Calculations on an Ag interstitial defect in α-AlF3 [R-3c] (with the pure elements as reservoirs) with r2SCAN with HSE06 band edges (remark: a lower state may be missing; not checked against measurements) yield a defect formation energy at mid-gap of 2.42 eV and a ground-state defect charge for E_F − E_V = E_g/2 of 1 e.
Calculations on a Zn atom (neighbours O at 1.85, 1.87 and 1.96 Å; nearest metal Zn at 2.94 Å; 2.37 Å from the defect) at an O vacancy (charge +2; the missing O was bonded to 4 Zn; nearest metals Zn at 1.9 Å, Zn at 2.2 Å, Zn at 2.4 Å, Zn at 2.7 Å and Zn at 2.9 Å) in amorphous 1:1:2 indium-gallium-zinc oxide with r2SCAN ΔSCF (remark: not checked against measurements; a learned potential made the glass; without the cell's charged background, about 0.2 eV higher per unit of positive charge) yield a Zn 2p core-level binding energy shift relative to the Zn average in the defect-free film of 0.45 eV.
With r2SCAN on r2SCAN+rVV10 geometries, we obtain for a surface N atom (bonded to 2 Si, and to Ge of the adsorbate; 0.3 Å below the adsorbate-free surface's top heavy atom) beside reacted GeH4 (split into GeH3 (on N and Si) and H (on Si)) on pristine β-Si3N4(0001) (coverage 0.67 per nm²) (remark: the surface is metastable, as it has a lower form; other products may be lower) a net Bader charge of the nitrogen atom in the ground state of -2.04 e and a Bader charge on core-ionised N, counting the hole's positive charge of -1.58 e.
With r2SCAN-D4/SMD//B3LYP-D4, we obtain for the solution-phase oxidation by HO2⁻ of the Si–Ge linkage in SiF3–Ge(SiH3)3 (a cluster mimicking SiGe, with water as solvent) (3 further explicit waters, etchant at 1 mol/L, multistep oxidation) (remark: this method missed its lab check; the change with temperature is unreliable; ωB97M-V's barriers for Ge and SiGe are far above those from measured etch rates) a log10(k_Eyring/s⁻¹) per bond at 80 °C with 1 mol/L etchant of 8.8.
With r2SCAN+rVV10, we obtain for Ba-substituted Pbca HfO2 (antipolar orthorhombic), Ba/(all cations) = 6.25%, compensating O vacancy site fraction = 3.12% (clamped to the polar phase's (001) plane at +2% biaxial strain, in its own lowest orientation, one quasi-random Hf30Ba2O62 cell) (remark: not checked against measurements) a ΔE vs. polar Pca21 film of -42.4 meV per formula unit.
Calculations on H3PO4-mediated Si–O bond hydrolysis in Si(OSiH3)F2–OSiH3 (SiO2 cluster model) in water (3 further explicit waters, etchant at 1 mol/L, associative path) with LC-ωPBE-D3(BJ)/SMD//B3LYP-D4 (remark: this method missed its lab check) yield a G_rel of the 3rd TS (H transfer, T = 25 °C, zero at separated reactants) of 39.8 kJ mol⁻¹ and an Int3 adduct free energy vs. free reactants (25 °C) of 39.9 kJ mol⁻¹.
With transition-state theory on r2SCAN+rVV10, we obtain for the reaction P=O + H2 → P(H)-OH of one molecule with one P=O bond in phosphosilicate glass with one P to eight Si (modelled as Si32P4O74) (at one 1.45 Å bond picked as typical, with the attacked P bonded to O at 1.45, O at 1.57, O at 1.58 and O at 1.58 Å, and the double bond's O to 1 P) (remark: not checked against measurements; the glass is a bond-switching model; no tunnelling or back reaction) a log10(A/s⁻¹) at 25 °C (ZPE term included in A) of 11.2, a log₁₀ k (k in s⁻¹, from the reactant complex, 400 °C) of -5.5, a base-10 logarithm of the per-bond reaction rate in s⁻¹ under equilibrium with the gas phase (p = 1 bar, T = 400 °C) of -9.9, a log10(A/s⁻¹) at 400 °C (ZPE term included in A) of 11.2, a log₁₀ k (k in s⁻¹, from the reactant complex, 900 °C) of 1.4 and a base-10 logarithm of the per-bond reaction rate in s⁻¹ under equilibrium with the gas phase (p = 1 bar, T = 900 °C) of -3.0.
With r2SCAN with HSE06 band edges, we obtain for a Bi substitutional on Ga in luzonite Ga0.75Al0.25As [P-43m] (an ordered alloy, with the pure elements as reservoirs) (remark: not checked against measurements) a defect formation energy at mid-gap of 2.52 eV and a ground-state defect charge for E_F − E_V = E_g/2 of 0.00 e.
Calculations on a Ge atom (bonded to 1 Si at 2.41 Å and 2 Ge at 2.46 to 2.53 Å; 2.0 Å from the defect's centre; 2.0 Å into the Si0.5Ge0.5 from the interface) at a Si vacancy (charge -1; spin moment 1 μB; 0.7 Å into the Si0.5Ge0.5 from the interface) in a stack of pseudomorphic Si0.5Ge0.5 on Si(001) with HSE06 ΔSCF (remark: atoms' shifts narrowly missed their lab check; one small model of the interface; the mean of any spin-split line) yield a Ge 2p core-level shift relative to the mean binding energy inside defect-free Si0.5Ge0.5 of -0.77 eV.
With DFT-PBEsol, we obtain for F diffusion along the Σ13 (510)[001] symmetric tilt grain boundary in bcc W (remark: the same calculation in r2SCAN missed its lab check) a diffusion barrier of interstitial F along [001] of 0.63 eV and a diffusion barrier of interstitial F along [1-50] of 3.43 eV.
With DFT-r2SCAN, we obtain for an O atom (bonded to 2 Ga and 1 Zn; 3.43 Å from the defect) at an O vacancy holding one H (charge +1; as H on metal; the missing O was bonded to 3 Ga; nearest metals Ga at 1.6 Å, Ga at 1.9 Å, Ga at 2.3 Å, Ga at 3.2 Å and Ga at 3.6 Å) in Ga-Zn-O in the amorphous phase (Ga:Zn at. ratio 5:1) (remark: such values missed their lab check; a learned potential made the glass; includes a lasting rearrangement of the glass) a ¹⁷O C_Q of 4.75 MHz and a quadrupolar asymmetry parameter η_Q of 0.20.
With optB88-vdW//rev-vdW-DF2, we obtain for the step Si2H6* + F* -> SiH3SiH2* + HF* on Si-terminated tetragonal WSi2(112) at 14.5 F per nm² precoverage (1.24 nm² cell) (remark: the same calculation in rev-vdW-DF2 missed its lab check on clean surfaces' barriers; the layer has a lower arrangement that the search missed; the surface itself rearranges; the layer rearranges into a higher form than its reference, and a lower one may exist; may include a further rebuilding of the surface) a change in transition-state energy from the clean surface, with both energies relative to the gas of 1.90 eV.